First-principles data

- amorphous Ga-Zn-O with Ga:Zn = 5:1, H atom (neighbours Ga at 1.60 Å (which has 4 O); nearest O at 2.42 and 2.57 Å; H at 1.53 Å) at two interstitial H from a split H2 (charge 0; as one H on metal and a hydroxyl; the metals nearest to either H are Ga at 1.6 Å, Ga at 2.4 Å, Ga at 2.5 Å, Zn at 2.8 Å and Ga at 3.0 Å): HSE06 on r²SCAN geometries (remark: such values missed their lab check, which had only other elements; a learned potential made the glass) ²H C_Q 0.067 MHz, asymmetry parameter of the nuclear quadrupole interaction 0.14
- amorphous In-Zn-O with In:Zn = 2:1, H atom (neighbours In at 1.76 Å (which has 5 O), Zn at 1.84 Å (4 O); nearest O at 2.27 and 2.52 Å) at an O vacancy holding one H (charge -1; as H on metal; the missing O was bonded to 3 In and 1 Zn; nearest metals In at 1.9 Å, In at 2.1 Å, In at 2.6 Å, Zn at 2.7 Å and In at 2.9 Å): r²SCAN (remark: such values missed their lab check, which had only other elements; a learned potential made the glass; it may ionize in a larger cell; metals trap two of the electrons, and in HSE06 such forms are almost never as stable as charge +1) ²H C_Q 0.051 MHz, asymmetry parameter of the nuclear quadrupole interaction 0.33
- amorphous Ga2O3, H atom (of a hydroxyl; nearest O at 0.968 and 2.21 Å; its O has Ga at 1.91 Å (which has 5 O), Ga at 1.98 Å (6 O)) at interstitial H (charge -1; as a hydroxyl; nearest metals Ga at 2.4 Å, Ga at 2.6 Å, Ga at 2.8 Å, Ga at 2.8 Å and Ga at 2.9 Å): r²SCAN (remark: such values missed their lab check, which had only other elements; a learned potential made the glass; metals trap two of the electrons) ²H C_Q 0.287 MHz, asymmetry parameter of the nuclear quadrupole interaction 0.04
- amorphous Ga-Zn-O with Ga:Zn = 2:1, H atom (of a hydroxyl; nearest O at 0.974 and 2.15 Å; its O has Ga at 1.94 Å (which has 4 O), Zn at 2.11 Å (4 O), Zn at 2.14 Å (4 O)) at interstitial H (charge +1; as a hydroxyl; nearest metals Ga at 2.4 Å, Zn at 2.5 Å, Zn at 2.6 Å, Ga at 2.8 Å and Ga at 3.1 Å): HSE06 on r²SCAN geometries (remark: such values missed their lab check, which had only other elements; a learned potential made the glass) ²H C_Q 0.275 MHz, asymmetry parameter of the nuclear quadrupole interaction 0.01